Q: What does r²SCAN give for the (110) surface of Ru4RhPt3 (P4mm) (5.7 Å film)?
A: The mean distance to the closest neighbouring atom is 2.608 Å, the extent of the slab's atomic coordinates along the surface normal is 3.810 Å and the minimum atomic pair distance r_min is 2.520 Å.

Q: What does r²SCAN give for a neutral Ge-on-Ni antisite (4-fold site) in La2Ni3GaGe4 (P-4m2) (30-atom cell)?
A: The near-Fermi-level density of states (DOS, window half-width ≈ 0.4 eV) is 0.345 states/eV per atom.

Task: estimate the PBEsol+DMFT result for copper-site manganese (Mn_Cu) in chalcopyrite CuGaTe2 (1 in every 8 substituted).
Answer: maximum long-time d-shell magnetic moment in the paramagnetic phase 4.758 μ_B and largest instantaneous d-shell magnetic moment 4.785 μ_B

Q: What does SOGGA give for the (001) surface of Zr2CoGe (P21/m) (13.7 Å film) (remark: doubtful: it includes the strain energy of another functional's geometry)?
A: The E_surf is 2.0 J m⁻².

Task: estimate the MS-PBEl result for rhombohedral Pd6Te5S (R32).
Answer: near-Fermi-level density of states (DOS, window half-width ≈ 0.4 eV) 0.519 states/eV per atom

Task: estimate the PBEsol result for a neutral vacancy on the indium sublattice (V_In) (site 2 of 2) in trigonal InGaAlSb3 (P3m1) (36 atoms per supercell) (remark: doubtful: the moment doesn't fit the electron count, so bands are partly filled on this k-mesh).
Answer: net spin magnetisation per cell 0.581 μ_B and highest spin moment of any atom 0.063 μ_B

Task: estimate the r²SCAN result for barium-site lutetium (Lu_Ba) in rhombohedral Ba2LaRuO6 (R-3) (1 in every 6 substituted) (remark: not the ground state; doubtful).
Answer: net spin magnetisation per cell 8 μ_B

Q: What does PBEsol+DMFT give for a neutral S vacancy (next to 1 Cu and 3 Mn) in CuMn5S8 (F-43m) (28-atom cell)?
A: The maximum long-time d-shell magnetic moment in the paramagnetic phase is 3.637 μ_B and the largest instantaneous d-shell magnetic moment is 3.804 μ_B.

Q: What does PET-OMat-S (machine-learned potential) give for tetragonal TiIrGa5 (P4/mmm)?
A: The GH is 37.76 GPa, the Young's modulus (Voigt–Reuss–Hill average) is 101.0 GPa, the elastic tensor component C11 is 166.4 GPa, the elastic tensor component C12 is 58.81 GPa, the elastic tensor component C13 is 80.66 GPa and the elastic tensor component C33 is 159.8 GPa.

Task: estimate the HSE06 result for the (100) surface of Fe2Pt3 (Fdd2) (6.9 Å film).
Answer: near-Fermi-level density of states (DOS, window half-width ≈ 0.2 eV) 0.259 states/eV per atom, spin polarization P close to the Fermi level -25.19 % and highest spin moment of any atom 3.705 μ_B

Task: estimate the HSE06 result for a neutral vacancy on the rhodium sublattice (V_Rh) (next to 12 Rh) in cubic RuRh7 (Fm-3m) (32 atoms per supercell).
Answer: near-Fermi-level density of states (DOS, window half-width ≈ 0.4 eV) 0.937 states/eV per atom

Q: What does SCAN+rVV10 give for a neutral Bi interstitial in Ca8AuBi5 (I-4) (28-atom cell)?
A: The calculated largest Eg near the Fermi energy is 0.421 eV and the calculated occupied-unoccupied gap is 0.000 eV.

Q: What does r²SCAN+SOC give for the (010) surface of Ir3B2 (Fdd2) (12.0 Å film)?
A: The E_surf is 2.8 J m⁻².

Q: What does PBEsol give for potassium-site strontium (Sr_K) in cubic Fr2KAlCl6 (Fm-3m) (1 in every 4 substituted)?
A: The calculated largest Eg near the Fermi energy is 4.270 eV and the calculated occupied-unoccupied gap is 0.000 eV.

Task: estimate the r²SCAN+rVV10 result for the (110) surface of MnSn4Te5 (I4) (6.9 Å film) (remark: not the ground state).
Answer: ionization potential 4.5 eV

Task: estimate the HSE06 result for the (010) facet of monoclinic BaLaCuS3 (P21/m) (film thickness 8.1 Å).
Answer: calculated lowest direct band-gap energy E_dir 2.564 eV

Task: estimate the r²SCAN result for the (100) facet of tetragonal Ca3Ag2 (P4/mbm) (film thickness 8.0 Å).
Answer: calculated bandgap energy 0.0 eV

Task: estimate the r²SCAN result for tetragonal FePtNi2 (I4/mmm).
Answer: net magnetization 1.2 Bohr magnetons per atom

Q: What does LC-ωPBE give for Zn4STe2Se (Pm)?
A: The energy at which optical absorption first reaches 10 per micrometre is 7.203 eV, the spectral reflectance at 589 nm is 13.00 %, the index of refraction at 589 nm is 2.128, the optical constant k at λ = 589 nm is 0.000, the index of refraction at 193 nm is 2.603 and the optical constant k at λ = 193 nm is 0.016.

Q: What does HSE06 give for Ir substituting for Bi in Bi2Ge3O9 (P63/m) (1 in 4)?
A: The lattice constant a is 6.843 Å, the lattice parameter c is 10.07 Å, the doped-site bond distance d_avg, averaged over the 3 nearest neighbours is 1.955 Å and the ΔV/V (per-atom volumes) is -5.243 %.

Q: What does MS0 give for Ag substituting for Cu in Cu2CdSnSe2Te2 (Fmm2) (1 in 8) (remark: doubtful: it includes the strain energy of another functional's geometry)?
A: The substitution energy is 0.0 eV.

Q: What does PBEsol give for Ta substituting for Hf in HfRu3C (Pm-3m) (1 in 8)?
A: The near-Fermi-level density of states (DOS, window half-width ≈ 0.4 eV) is 0.317 states/eV per atom.

Task: estimate the r²SCAN+SOC result for the (100) facet of orthorhombic VPt2Pd6 (Fmmm) (film thickness 5.8 Å) (remark: doubtful: it includes the strain energy of another functional's geometry).
Answer: E_surf 1.9 J m⁻²

Q: What does HSE06 give for rhombohedral PbTa2V2O11 (R-3m)?
A: The mean atomic volume is 15 Å^3/atom.

Task: estimate the PBEsol result for the (001) facet of monoclinic Pb2O3 (P21/c) (film thickness 3.6 Å).
Answer: electron affinity χ 4.6 eV

Task: estimate the vdW-DF2 result for hexagonal Ir2B3 (P63/mmc) (remark: doubtful: it includes the strain energy of another functional's geometry).
Answer: enthalpy of formation 0.1 eV per atom

Q: What does GW (G0W0@r²SCAN) give for a neutral O vacancy (4-fold site) in Ca2PtO4 (Cmmm) (28-atom cell) (remark: doubtful)?
A: The calculated largest Eg near the Fermi energy is 2.129 eV.

Q: What does LDA give for rhombohedral MnC2O6 (R-3)?
A: The net magnetization is 0.3 Bohr magnetons per atom.

Q: What does HSE06 give for the (10-10) facet of hexagonal LaInO3 (P63/mmc) (film thickness 13.2 Å)?
A: The E_surf is 0.7 J m⁻².

Q: What does PET-OMAD-S (machine-learned potential) give for phosphorus-site antimony (Sb_P) in tetragonal Al2BP2As (I-4m2) (1 in every 18 substituted)?
A: The substitution energy is 1.1 eV.

Q: What does HSE06 give for ScWCr4 (F-43m)?
A: The near-Fermi-level density of states (DOS, window half-width ≈ 0.4 eV) is 0.407 states/eV per atom.

Task: estimate the PBEsol result for a neutral vacancy on the palladium sublattice (V_Pd) in tetragonal Ti2PdSi2 (P4/mbm) (30 atoms per supercell).
Answer: near-Fermi-level density of states (DOS, window half-width ≈ 0.4 eV) 0.649 states/eV per atom